Calculated properties

K2TiF6 (P-3m1, #164)
functional: r²SCAN
Raman shift of the strongest line: 605 1/cm
% of total integrated Raman intensity in the dominant peak: 42
scattering efficiency per unit path length and solid angle of the strongest Raman peak: 53 ×10⁻⁹ per cm per sr
Raman efficiency (total): 130 ×10⁻⁹ per cm per sr
average electronic contribution to the dielectric constant: 2.24